{"compound": "InGaZnO4", "system": "recoiling O atom, Ga/Zn-ordered layered cell with b shortest and c longest, coordinated by 3 In and 1 Zn, 182-atom cell, 0 K, kick tilted about 3° from [100], 60° off the closest bond direction, missing the In atom 3.9 Å downrange by 0.9 Å, one MD trajectory at 14.3 eV recoil energy", "method": "HSE06 on r2SCAN geometries", "remark": "not checked against measurements; may depend on the k-points and the cell's size", "max. PE over trajectory frames (perfect lattice taken as zero) [eV]": 11.59}
{"compound": "MoS2", "system": "recoiling Mo atom, 2H phase, one run with a 15.7 eV PKA bonded to 6 S atoms, 150-atom cell at 0 K, r2SCAN+rVV10 lattice constants, PKA launched ~3° off [0001] and 48° from the vector to a bonded neighbour, aimed 0.2 Å wide of the S atom 4.7 Å in front", "method": "r2SCAN molecular dynamics", "excess potential energy over the defect-free crystal at t = 7.09 fs [eV]": 1.96, "excess potential energy over the defect-free crystal at t = 9.24 fs [eV]": 3.06, "excess potential energy over the defect-free crystal at t = 13.87 fs [eV]": 5.26, "excess potential energy over the defect-free crystal at t = 22.34 fs [eV]": 6.62, "excess potential energy over the defect-free crystal at t = 32.88 fs [eV]": 7.82, "excess potential energy over the defect-free crystal at t = 44.96 fs [eV]": 10.76}
{"compound": "ordered In0.5Ga0.5As", "system": "recoiling As atom, CuAu-ordered zinc blende lattice, site with 2 Ga and 2 In neighbours, 144-atom simulation cell at 0 K, 10.9 eV recoil launched about 3° from [1-1-1] and 66° from the nearest bond direction, its line passing 2.3 Å from the As atom 3.7 Å in front, single trajectory", "method": "r2SCAN molecular dynamics", "excess potential energy over the defect-free crystal at t = 61.61 fs [eV]": 6.83, "excess potential energy over the defect-free crystal at t = 94.03 fs [eV]": 8.33, "excess potential energy over the defect-free crystal at t = 135.67 fs [eV]": 8.85, "excess potential energy over the defect-free crystal at t = 203.17 fs [eV]": 8.73, "excess potential energy over the defect-free crystal at t = 300.67 fs [eV]": 8.61, "excess potential energy over the defect-free crystal at t = 450.67 fs [eV]": 7.41}
{"compound": "Sb2Te3", "system": "recoiling Te atom, tetradymite structure, bonded to 6 Sb, 140-atom cell at 0 K, at r2SCAN+rVV10's lattice, kicked along [0.07 -1 0.93 0.13], 47° from pointing at a bonded neighbour, on a line that passes 1.9 Å from the Te atom 4.0 Å ahead, one trajectory after a recoil of 13.1 eV", "method": "DFT-r2SCAN", "remark": "not checked against measurements", "max. PE over trajectory frames (perfect lattice taken as zero) [eV]": 9.63}